{"formula": "α-cristobalite SiO2(101) with 4.9 single silanols per nm²", "case": "band of the torsion of OH bonded to Hf (one mode per cell) at the reacting site before the step Hf-O-H* + SiH3(NiPr2) → Hf-O-SiH3* + HNiPr2 (earlier: HfCl4 binds at O-H and loses Cl as HCl, then H2O replaces the grafted group's Cl with OH, releasing HCl (three times)), 1.6 nm² cell", "xc": "DFT-PBEsol", "remark": "not checked against measurements; less sure, as it couples to atoms that were held; rough, from few k-points", "sum of the two in-plane components of the infrared intensity per cell [km/mol]": 9.2}
{"formula": "Si(100)-(2×1), with one H on each dimer atom", "case": "band of the antisymmetric C-H stretch of CH2 bonded to C and Si (mixed with the antisymmetric C-H stretch of CH2 bonded to two C; one mode per cell) at the reacting site after the step Si-H* + Si(nPr)Cl3 → Si-Si(nPr)Cl2* + HCl, 1.2 nm² cell", "xc": "DFT-PBEsol", "remark": "not checked against measurements; the product may have lower forms; rough, from few k-points", "sum of the two in-plane components of the infrared intensity per cell [km/mol]": 6.4}
{"formula": "β-Si3N4(0001) with 6.0 NH2 and 6.0 NH per nm²", "case": "band of the scissor of NH2 bonded to Si (4 modes per cell) at the reacting site before the step N-H* + SiMe3(NMe2) → N-SiMe2(NMe2)* + CH4, 1.5 nm² cell", "xc": "DFT-PBEsol", "remark": "not checked against measurements; rough, from few k-points", "sum of the two in-plane components of the infrared intensity per cell [km/mol]": 47}
{"formula": "hydroxylated monoclinic HfO2(-111), with 2.3 terminal OH and 2.3 bridging OH per nm²", "case": "band of the bend of OH bonded to two Hf (mixed with the skeletal bend at OH bonded to two Hf; symmetric Hf-O stretch of OH bonded to two Hf; the 5th highest in wavenumber of 5 such; 2 modes per cell) at the reacting site after the step O-H* + HfBr4 → O-HfBr3* + HBr, 1.3 nm² cell", "xc": "rev-vdW-DF2", "remark": "not checked against measurements; the product may have lower forms; less sure, as it couples to atoms that were held", "per-cell infrared absorption intensity for light polarized normal to the surface [km/mol]": 11}